| crystal | case | theory | remark | ¹⁷O quadrupole coupling C_Q (eQV_zz/h) [MHz] |
|---|---|---|---|---|
| low-density amorphous InGaZnO<sub>4</sub> (4.75 g/cm³) | O atom (bonded to 2 Ga and 1 Zn; 3.34 Å from the defect) at interstitial H (charge -1; as H on metal; nearest metals Zn at 1.6 Å, Zn at 1.7 Å, Ga at 3.7 Å, In at 3.8 Å and Zn at 3.9 Å) | HSE06 on r2SCAN geometries | such values missed their lab check; a learned potential made the glass; usually not the lowest form at this charge; includes a lasting rearrangement of the glass | 5.48 |